DFT results

We ran r2SCAN+rVV10 on the etch step *Al + *OH + HF(g) + HF(g) → *Al-F + HF(g) + H2O(g) (HF turning OH into H2O, with a second HF as the proton's relay) on amorphous Al2O3 with 7.2 OH per nm² (1.11 nm² cell) (remark: one patch of a glass that a learned potential made; the surface is metastable, as it has a lower form) and found that its Al-F separation at the saddle point (bond formed in the reaction) is 2.33 Å, its F-H separation at the saddle point (bond formed in the reaction) is 1.33 Å, its O-H separation at the saddle point (bond formed in the reaction) is 1.23 Å, its F-H distance at the transition state, a bond that the reaction breaks, shorter of two is 1.02 Å, its F-H distance at the transition state, a bond that the reaction breaks, longer of two is 1.12 Å and its O-Al separation at the saddle point (bond broken in the reaction) is 1.80 Å.